Computed values

AuSb (Fm-3m), (100)-oriented surface / r2SCAN / surface energy 0.5 J m⁻²
LiAgCl4 (C2/c), (110)-oriented surface / r²SCAN+rVV10 / surface energy 0.2 J m⁻²
AgCu2AsS4 (Pmn21), (110)-oriented surface / r2SCAN / surface energy 0.2 J m⁻²
MgTiIn2 (P4/mmm), (101)-oriented surface / PBEsol / surface energy 1.2 J m⁻²